Calculated properties

Compound; Symmetry; Method; Mean atomic volume [Å^3/atom]
ScNi2Cd; Fm-3m; DFT-PBEsol; 14.7